Simulation summary

When arsenic replacing oxygen (AsO) (next to 1 Al and 2 Nb) in AlNbO₄ (Cmmm, #65) (1 in 16) is calculated with LDA, the lattice parameter a is 6.328 Å, the b-axis length is 6.804 Å, the c is 2.997 Å, the ⟨dNN⟩ (dopant site, 3-fold coordination) is 2.371 Å and the volume change per atom is 6.598 %.
We ran PBEsol on a (010)-oriented monoclinic CaC₂-II surface (6.1 Å film) and found that its electron affinity (EA) is 3.22 eV.
When BaMoAs₂O₈ (C2/m, #12) is calculated with PBEsol, the atomic volume is 15.1 Å³/atom.
When chlorine replacing sulfur (ClS) (next to 4 Cd) in ordered Cd₀.₇₅Zn₀.₂₅S₀.₅Se₀.₅ (R3m, #160) (25% Cl) is calculated with PBEsol (remark: doubtful), the total spin magnetic moment of the cell is 0.167 μB and the largest local magnetic moment (spin contribution) is 0.042 μB.
When gallium replacing silicon (GaSi) (site 1 of 8) in Si₈C₇Ge (Pm, #6) (1 in 16) is calculated with LDA, the DOS near EF (about ±0.4 eV) is 0.015 states/eV per atom.
We ran PBEsol on HgZnSe2 (P3m1) and found that its lattice parameter a is 4.144 Å and its c is 20.62 Å.
When ordered In₀.₅Al₀.₅P₀.₇₅Sb₀.₂₅ (Amm2, #38) is calculated with PET-OMAD-S (machine-learned potential), the K0 is 64 GPa.
When a neutral vacancy on the molybdenum sublattice (VMo) (site 2 of 2) in ordered W₀.₂₅Mo₀.₇₅N (P6̄m2, #187) (32-atom cell, from the pure elements) is calculated with PBEsol, the formation enthalpy is 0.12 eV.